Calculated properties

compound & symmetry & theory & C44 [GPa] & ν_VRH & longitudinal acoustic velocity (polycrystalline average) [km/s] & polycrystalline transverse sound velocity [km/s] & Debye temperature from elastic wave velocities [K] \\
\hline
Cs₃RbNa₂Sb₂ & P3m1, No. 156 & PET-OMAD-S (machine-learned potential) & 7.17 & 0.248 & 2.402 & 1.390 & 131.4 \\